Simulation summary

r2SCAN gives Sr3Pd2Sn3 (Cmcm, #63) a mean interband ε2 from 800 to 2500 nm of 23.
r2SCAN gives Ca2Rh5GaB2 (P4/mbm, #127) a mean interband ε2 from 800 to 2500 nm of 30.